{"compound": "H-terminated Si(100)-(2×1) (one H per dimer atom)", "system": "etch step (*Si)2(*SiH)Si• + C2F6(g) → (*Si)2(*SiH)SiF + CF3(CF2)(g) (the dangling bond taking F from C2F6), 1.18 nm² surface cell", "method": "transition-state theory on rev-vdW-DF2//r²SCAN+rVV10", "remark": "r2SCAN+rVV10 missed its lab check on barriers; semilocal DFT tends to lower or remove radicals' barriers", "log10 of the rate of crossing the barrier in s⁻¹ (from the gas at 1 Torr, per free site, 25 °C)": -9.7, "log10 of the rate of crossing the barrier in s⁻¹ (from the gas at 1 Torr, per free site, 250 °C)": -4.5, "log10 of the rate of crossing the barrier in s⁻¹ (from the gas at 1 Torr, per free site, 600 °C)": -1.5, "log10 of the rate constant of crossing the barrier in s⁻¹ (from the adsorbed state, 25 °C)": -1.3, "log10 of the rate constant of crossing the barrier in s⁻¹ (from the adsorbed state, 250 °C)": 5.1}